| compound | symmetry | method | cell volume per atom [Å³ per atom] |
|---|---|---|---|
| AgCuSi$_4$P$_6$ | Cm | r²SCAN | 18.6 |
| KB$_2$BiO$_6$ | P$\bar{1}$ | SevenNet-0 (machine-learned potential) | 14.2 |